the gas-phase dissociative ionization e⁻ + ScCl3(NH3) → ScCl3 + NH3⁺ + 2 e⁻ / ωB97M-V//ωB97X-D3(BJ) (remark: not checked against measurements) / minimum energy thermochemically required for the reaction at 0 K 11.68 eV
zinc telluride, N_{Te}, chemical potentials referenced to the elemental phases / r2SCAN+rVV10 with HSE06 band edges (remark: not checked against measurements) / formation energy for EF in the middle of the band gap 1.72 eV / equilibrium charge state for a mid-gap Fermi level -1 e